Calculated properties

[LAK on r²SCAN geometries] amorphous InGaZnO4 of low density (5.24 g/cm³), O atom (bonded to 2 In and 2 Zn; 3.36 Å from the defect) at an O vacancy holding one H (charge -1; as H on metal; the missing O was bonded to 1 In and 2 Zn; nearest metals In at 1.7 Å, Zn at 1.8 Å, Zn at 1.9 Å, Zn at 2.5 Å and Zn at 3.2 Å) (remark: such values missed their lab check; a learned potential made the glass; metals trap two of the electrons, and in HSE06 such forms are almost never as stable as charge +1): electric quadrupole coupling constant C_Q of the O-17 nucleus = 1.87 MHz
[LAK on r²SCAN geometries] amorphous In-Ga-Zn-O (In:Ga:Zn = 1:4:1), O atom (bonded to 2 In and 1 Ga; 2.97 Å from the defect) at interstitial H (charge +1; as a hydroxyl; nearest metals In at 2.5 Å, In at 2.7 Å, Ga at 3.0 Å, In at 3.2 Å and In at 3.3 Å) (remark: such values missed their lab check; a learned potential made the glass): electric quadrupole coupling constant C_Q of the O-17 nucleus = 4.05 MHz
[HSE06 on r²SCAN geometries] amorphous In-Ga-Zn-O (In:Ga:Zn = 1:3:2), O atom (bonded to 3 Ga and 1 Zn; to 2 Ga and 1 Zn without the defect; 2.76 Å from the defect) at interstitial H (charge -1; as H on metal; nearest metals Zn at 1.7 Å, Zn at 1.7 Å, Zn at 2.4 Å, Zn at 3.1 Å and In at 3.1 Å) (remark: such values missed their lab check; a learned potential made the glass; usually not the lowest form at this charge): electric quadrupole coupling constant C_Q of the O-17 nucleus = 3.00 MHz
[HSE06 on r²SCAN geometries] amorphous In-Ga-Zn-O (In:Ga:Zn = 1:1:4), O atom (bonded to 1 In, 1 Ga and 2 Zn at 1.87 to 2.41 Å), non-defective cell, melt-quench realization 2 (remark: such values missed their lab check; a learned potential made the glass): electric quadrupole coupling constant C_Q of the O-17 nucleus = 4.04 MHz
[r²SCAN] amorphous In-Ga-Zn-O (In:Ga:Zn = 4:2:3), O atom (bonded to 1 Ga and 3 Zn; 3.22 Å from the defect) at an O vacancy holding one H (charge +1; as H on metal; the missing O was bonded to 3 In; nearest metals In at 2.0 Å, In at 2.5 Å, Zn at 2.8 Å, In at 2.9 Å and In at 3.3 Å) (remark: such values missed their lab check; a learned potential made the glass): electric quadrupole coupling constant C_Q of the O-17 nucleus = -3.70 MHz, asymmetry η_Q of the quadrupole coupling tensor = 0.63
[LAK on r²SCAN geometries] amorphous In-Ga-Zn-O (In:Ga:Zn = 2:1:1), O atom (bonded to 2 In and 1 Ga; 3.41 Å from the defect) at interstitial H (charge -1; as a hydroxyl; nearest metals Zn at 2.3 Å, In at 2.6 Å, In at 2.7 Å, In at 3.0 Å and In at 3.0 Å) (remark: such values missed their lab check; a learned potential made the glass; it may ionize in a larger cell; metals trap two of the electrons, and in HSE06 such forms are almost never as stable as charge +1): electric quadrupole coupling constant C_Q of the O-17 nucleus = 4.88 MHz
[HSE06 on r²SCAN geometries] amorphous In-Ga-Zn-O (In:Ga:Zn = 2:2:1), O atom (bonded to 2 In and 2 Zn; 2.95 Å from the defect) at interstitial H (charge +1; as a hydroxyl; nearest metals Ga at 2.3 Å, Ga at 2.5 Å, Ga at 2.5 Å, In at 2.6 Å and Zn at 3.0 Å) (remark: such values missed their lab check; a learned potential made the glass): electric quadrupole coupling constant C_Q of the O-17 nucleus = -2.75 MHz
[HSE06 on r²SCAN geometries] amorphous In-Ga-Zn-O (In:Ga:Zn = 1:2:1), O atom (bonded to 2 Ga and 1 Zn; 3.28 Å from the defect) at an O vacancy (charge 0; the missing O was bonded to 1 In and 2 Ga; nearest metals In at 1.6 Å, Ga at 1.7 Å, Ga at 2.9 Å, In at 3.1 Å and Zn at 3.4 Å) (remark: such values missed their lab check; a learned potential made the glass; includes a lasting rearrangement of the glass; the sign means little, as η is near 1): electric quadrupole coupling constant C_Q of the O-17 nucleus = 5.51 MHz
[r²SCAN] amorphous In-Ga-Zn-O (In:Ga:Zn = 3:1:1), O atom (bonded to 1 In and 3 Zn; to 2 In and 2 Zn without the defect; 3.89 Å from the defect) at interstitial H (charge +1; as a hydroxyl; nearest metals Zn at 2.4 Å, Zn at 2.4 Å, In at 2.6 Å, Zn at 2.8 Å and Zn at 2.9 Å) (remark: such values missed their lab check; a learned potential made the glass): electric quadrupole coupling constant C_Q of the O-17 nucleus = 4.34 MHz, asymmetry η_Q of the quadrupole coupling tensor = 0.55
[r²SCAN] amorphous Ga₂O₃, O atom (bonded to 3 Ga; 3.35 Å from the defect) at an O vacancy holding one H (charge +1; as H on metal; the missing O was bonded to 3 Ga; nearest metals Ga at 1.7 Å, Ga at 1.8 Å, Ga at 2.4 Å, Ga at 3.0 Å and Ga at 3.1 Å) (remark: such values missed their lab check; a learned potential made the glass; includes a lasting rearrangement of the glass): electric quadrupole coupling constant C_Q of the O-17 nucleus = 4.07 MHz, asymmetry η_Q of the quadrupole coupling tensor = 0.86
[HSE06 on r²SCAN geometries] amorphous indium gallium oxide with an atomic In:Ga ratio of 2:1, O atom (bonded to 2 In and 1 Ga; 2.57 Å from the defect) at an O vacancy holding two H (charge 0; as two H on metals; the missing O was bonded to 3 In and 1 Ga; nearest metals Ga at 1.9 Å, In at 2.2 Å, In at 2.3 Å, In at 2.5 Å and In at 3.4 Å) (remark: such values missed their lab check; a learned potential made the glass): electric quadrupole coupling constant C_Q of the O-17 nucleus = 5.80 MHz
[LAK on r²SCAN geometries] amorphous In-Ga-Zn-O (In:Ga:Zn = 5:1:3), O atom (bonded to 3 In and 1 Zn; 2.74 Å from the defect) at interstitial H (charge +1; as a hydroxyl; nearest metals Zn at 2.4 Å, In at 2.7 Å, Ga at 2.8 Å, In at 2.8 Å and Zn at 3.0 Å) (remark: such values missed their lab check; a learned potential made the glass): electric quadrupole coupling constant C_Q of the O-17 nucleus = -2.69 MHz
[HSE06 on r²SCAN geometries] amorphous indium gallium oxide with an atomic In:Ga ratio of 1:2, O atom (bonded to 1 In and 2 Ga at 1.84 to 2.17 Å) (the lower in coupling of 2 such), non-defective cell, melt-quench realization 1 (remark: such values missed their lab check; a learned potential made the glass): electric quadrupole coupling constant C_Q of the O-17 nucleus = -5.82 MHz
[LAK on r²SCAN geometries] amorphous In-Ga-Zn-O (In:Ga:Zn = 1:1:2), O atom (bonded to 1 Ga and 2 Zn; 3.69 Å from the defect) at interstitial H (charge +1; as a hydroxyl; nearest metals Ga at 2.5 Å, Zn at 2.6 Å, Zn at 2.6 Å, Ga at 2.7 Å and In at 2.7 Å) (remark: such values missed their lab check; a learned potential made the glass; the sign means little, as η is near 1): electric quadrupole coupling constant C_Q of the O-17 nucleus = -4.14 MHz
[LAK on r²SCAN geometries] amorphous In-Ga-Zn oxide (In:Ga:Zn = 1:3:6), O atom (bonded to 1 Ga and 2 Zn; 3.78 Å from the defect) at interstitial H (charge -1; as a hydroxyl; nearest metals Zn at 2.4 Å, Ga at 2.4 Å, Zn at 2.6 Å, Ga at 2.9 Å and Zn at 3.2 Å) (remark: such values missed their lab check; a learned potential made the glass; it may ionize in a larger cell; metals trap two of the electrons, and in HSE06 such forms are almost never as stable as charge +1): electric quadrupole coupling constant C_Q of the O-17 nucleus = 5.59 MHz
[LAK on r²SCAN geometries] amorphous gallium zinc oxide with an atomic Ga:Zn ratio of 2:1, O atom (bonded to 3 Ga; 3.65 Å from the defect) at interstitial H (charge +1; as a hydroxyl; nearest metals Ga at 2.4 Å, Zn at 2.5 Å, Zn at 2.5 Å, Ga at 2.7 Å and Ga at 2.8 Å) (remark: such values missed their lab check; a learned potential made the glass): electric quadrupole coupling constant C_Q of the O-17 nucleus = 4.28 MHz
[HSE06 on r²SCAN geometries] amorphous In-Ga-Zn-O (In:Ga:Zn = 3:2:1), O atom (bonded to 3 In; 1.58 Å from the defect) at interstitial H (charge +1; as a hydroxyl; nearest metals Ga at 2.4 Å, In at 2.6 Å, In at 2.9 Å, In at 2.9 Å and In at 3.1 Å) (remark: such values missed their lab check; a learned potential made the glass; includes a lasting rearrangement of the glass): electric quadrupole coupling constant C_Q of the O-17 nucleus = 2.98 MHz
[LAK on r²SCAN geometries] amorphous In-Ga-Zn oxide (In:Ga:Zn = 10:1:1), O atom (bonded to 3 In; 3.89 Å from the defect) at an O vacancy (charge 0; the missing O was bonded to 3 In; nearest metals In at 1.8 Å, In at 2.3 Å, In at 2.3 Å, In at 3.1 Å and In at 3.6 Å) (remark: such values missed their lab check; a learned potential made the glass; it may ionize in a larger cell): electric quadrupole coupling constant C_Q of the O-17 nucleus = 5.01 MHz
[r²SCAN with semicore states] amorphous In-Ga-Zn-O (In:Ga:Zn = 3:1:2), O atom (bonded to 2 In and 1 Zn at 2.01 to 2.14 Å), non-defective cell, melt-quench realization 7 (remark: such values missed their lab check; a learned potential made the glass; the sign means little, as η is near 1): electric quadrupole coupling constant C_Q of the O-17 nucleus = 3.16 MHz
[HSE06 on r²SCAN geometries] amorphous In₂O₃, O atom (bonded to 3 In; 3.22 Å from the defect) at interstitial H (charge +1; as a hydroxyl; nearest metals In at 2.5 Å, In at 2.6 Å, In at 2.9 Å, In at 3.1 Å and In at 3.3 Å) (remark: such values missed their lab check; a learned potential made the glass; the structure isn't a minimum in HSE06): electric quadrupole coupling constant C_Q of the O-17 nucleus = 5.51 MHz
[HSE06 on r²SCAN geometries] amorphous gallium zinc oxide with an atomic Ga:Zn ratio of 5:1, O atom (of a hydroxyl; neighbours Zn at 1.98 Å (which has 5 O), Ga at 2.11 Å (5 O), Ga at 2.18 Å (5 O); H at 0.969 Å; 0.97 Å from the defect) at interstitial H (charge +1; as a hydroxyl; nearest metals Ga at 2.4 Å, Zn at 2.4 Å, Ga at 2.6 Å, Ga at 3.1 Å and Ga at 3.2 Å) (remark: such values missed their lab check; a learned potential made the glass): electric quadrupole coupling constant C_Q of the O-17 nucleus = -6.06 MHz, asymmetry η_Q of the quadrupole coupling tensor = 0.49
[r²SCAN] amorphous Ga-Zn oxide (Ga:Zn = 1:5), O atom (bonded to 4 Zn; 2.63 Å from the defect) at an O vacancy holding one H (charge -1; as H on metal; the missing O was bonded to 4 Zn; nearest metals Zn at 1.8 Å, Zn at 1.8 Å, Zn at 2.2 Å, Zn at 2.7 Å and Zn at 3.3 Å) (remark: such values missed their lab check; a learned potential made the glass; metals trap two of the electrons, and in HSE06 such forms are almost never as stable as charge +1): electric quadrupole coupling constant C_Q of the O-17 nucleus = -2.05 MHz, asymmetry η_Q of the quadrupole coupling tensor = 0.26
[r²SCAN] amorphous gallium zinc oxide with an atomic Ga:Zn ratio of 1:1, O atom (bonded to 1 Ga and 3 Zn at 1.85 to 2.43 Å), non-defective cell, melt-quench realization 1 (remark: such values missed their lab check; a learned potential made the glass): electric quadrupole coupling constant C_Q of the O-17 nucleus = 4.02 MHz, asymmetry η_Q of the quadrupole coupling tensor = 0.60
[HSE06 on r²SCAN geometries] amorphous gallium zinc oxide with an atomic Ga:Zn ratio of 1:2, O atom (bonded to 1 Ga and 3 Zn at 1.87 to 2.16 Å), non-defective cell, melt-quench realization 1 (remark: such values missed their lab check; a learned potential made the glass): electric quadrupole coupling constant C_Q of the O-17 nucleus = 3.50 MHz